an adlayer of atomic Ni on Si-terminated NiSi2(111), 1.15 nm² cell; r2SCAN+rVV10//rev-vdW-DF2 (remark: not checked against measurements; the surface itself rearranges; lies above a mixture of thinner and denser layers in rev-vdW-DF2); mean formation energy per adsorbate (7.8 per nm², against Ni(s)) -0.14 eV; mean formation energy per adsorbate (10.4 per nm², against Ni(s)) -0.19 eV
bare Cu(111) surface, ordered monolayer of the amine C18H39N (R-NH2 → RNH2*, R = octadecyl), Γ = 3.64 molecules nm⁻², 1/cell; r2SCAN+rVV10 on rev-vdW-DF2 geometries (remark: this kind of calculation missed its lab check; such changes were mostly too negative); change in work function on coating -2.49 eV
a parallel bilayer of MoSe2 in AbA BcB stacking, sites lettered from the bottom, anions in capitals; DFT (LDA) (remark: not checked against measurements); interlayer spacing between the facing atomic planes 3.037 Å; electrostatic potential step (vacuum above minus below) -69.6 mV; interlayer shear mode of rigid layers 20.1 cm-1; interlayer breathing mode of rigid layers 30.4 cm-1; splitting of the top two valence bands at K 78 meV; mean electrostatic potential at the upper layer's atoms minus the lower's -65.8 mV
hexafluoroacetylacetone (enol) adsorbed on bare monoclinic ZrO2(-111), coverage 0.75 per nm², reacted: split into C5HO2F6 (on Zr) and H (on O), 1 O-H bond opened; ωB97M-V//r2SCAN+rVV10 (remark: not checked against measurements; other products may be lower); reactive adsorption energy from the gas (negative if exothermic) -2.96 eV
clean Ru(0001) surface, Si atom (bonded to H and 3 C) of intact adsorbed SiHMe3, adsorbed at a surface density of 0.99 × 10¹⁴ per cm²; RPBE ΔSCF on r2SCAN+rVV10 geometries (remark: not checked against measurements; at best metastable, as a reacted form is lower); core-level Si 2p3/2 binding-energy shift (relative to Si bonded to H and 3 C in gaseous SiHMe3, after adding the adsorbate-free surface's work function) -0.90 eV
atomic Cl adsorbed on bare C54-TiSi2(001), adsorbate surface density 0.64 × 10¹⁸ m⁻²; r2SCAN+rVV10 (remark: not checked against measurements; the clean slab may have lower forms; the thin slab distorts; the surface is metastable, as it has a lower form; a bond of the surface opens); adsorption energy (negative if bound) -4.22 eV; adsorption energy (against half a free Cl2 molecule) -2.91 eV
Magnéli phase Ti5O9; optB88-vdW//rev-vdW-DF2 (remark: not checked against measurements; its phonons are doubtful; open d shells are described poorly without a U; a lower electronic state may exist); harmonic enthalpy of formation at 298 K (from solid Ti and O2 gas at 1 bar) -3.262 eV/atom
OH-terminated amorphous HfO2 (6.7 OH nm⁻²), reaction Hf(NMe2)4 → HfC8H24N4(H)* (in which the surface's O-H bond parts, with what it took from the surface in brackets; Hf(NMe2)4 = tetrakis(dimethylamido)hafnium) at a full inhibitor layer of methanesulfonic acid (bound by MeSO3H + OH* → CH3SO3* + H2O; 4.2 per nm²), less one molecule per cell,, 1.19 nm² surface unit cell, gas-phase pressure of 10 Pa; transition-state theory on optB88-vdW//r2SCAN+rVV10 (remark: not checked against measurements; one patch of a glass that a learned potential made; the product can fall back, so it assumes a further step that takes 1 s; the reference layer relaxed to a lower form; with estimated vibrations); log10 of the net rate per site in s⁻¹, ignoring competing reactions (150 °C) -7.6; log10 of the net rate per site in s⁻¹, ignoring competing reactions (250 °C) -10.1; log10 of the net rate per site in s⁻¹, ignoring competing reactions (350 °C) -11.8
protonolysis channel of the gas-phase TiBr4 + CH3CH(CH3)OH reaction leading to Ti(CH3CH(CH3)O)Br3 + HBr; ωB97M-V//ωB97X-D3(BJ) (remark: this method missed its lab check on transition metals' reaction enthalpies); reaction enthalpy at 298 K -33.0 kJ/mol; Gibbs energy of reaction at 100 °C and 1 bar -30.2 kJ/mol; Gibbs energy of reaction at 200 °C and 1 bar -28.8 kJ/mol; Gibbs energy of reaction at 300 °C and 1 bar -27.5 kJ/mol; Gibbs energy of reaction at 400 °C and 1 bar -26.2 kJ/mol
a-InGaZnO4 at a low density of 5.53 g/cm³, Zn atom (bonded to 4 O; 3.25 Å from the defect) at interstitial H (charge -1; as H on metal; nearest metals Zn at 1.6 Å, In at 2.0 Å, Zn at 3.2 Å, Zn at 3.3 Å and In at 3.7 Å); HSE06 on r2SCAN geometries (remark: such values missed their lab check; a learned potential made the glass; usually not the lowest form at this charge); quadrupole coupling C_Q of ⁶⁷Zn 22.9 MHz
diffusion of the Cu vacancy along the (101)[010] symmetric tilt grain boundary in θ-CuAl2; DFT (PBEsol) (remark: not checked against measurements; a lower structure of the clean boundary exists); migration barrier (along [010]) 1.09 eV; migration barrier (along [-101]) 1.09 eV; migration barrier in the easiest direction minus the bulk's 0.30 eV; migration barrier in the easiest direction minus the bulk's, plus the segregation energy 0.22 eV
β-trisilicon tetranitride, P atom occupying a N lattice site, charge +1, spin 1/2, on the N site with 3 Si at a mean 1.73 Å, about C3h symmetry, nucleus: Si with 3 N at 1.70 to 1.71 Å and 1 P at 2.12 Å, 2.12 Å from the atom with the most spin, mean of 3 alike; hybrid DFT (HSE06) (remark: this charge is never the stable one; the isotropic part lacks core polarization); isotropic ²⁹Si hyperfine coupling a 20.6 MHz; axial ²⁹Si hyperfine coupling b (A∥ = a + 2b) 1.13 MHz